Simulation summary

MoWFe2Pt4 in P4/mmm, 1 + 1 superlattice | LDA (remark: doubtful) | magnetocrystalline anisotropy energy (positive for an easy axis) 0.163 meV/atom | MCA energy density (+ easy axis, − easy plane) 1.885 MJ/m³